DFT results

When orthorhombic Ca2SiS4 in Ama2, no. 40 is calculated with r²SCAN shifted to the HSE06 gap, the photon energy at which the direct absorption coefficient reaches 1 μm⁻¹ is 4.58 eV, the calculated absorption edge offset above E_g is 0.39 eV, the photon energy at which the direct absorption coefficient reaches 10 μm⁻¹ is 4.95 eV, the α_dir(589 nm) is 0.00 per μm and the photovoltaic efficiency limit of a 0.5 μm film from direct optical transitions is 0.0 %.